Computed values

interstitial O near the interface of monoclinic HfO2(001) on amorphous SiO2, 5.1 Å into the monoclinic HfO2 from interface 2, bonded to 3 Hf + 1 O at charge +2, bonded to 3 Hf at charge -2 / TASK (remark: one site in one model; a metastable level in HSE06; not converged with the cell's size; the same calculation in HSE06 missed its lab check) / Fermi level above the monoclinic HfO₂ VBM at which charge states +2 and +1 have equal formation energy: 0.25 eV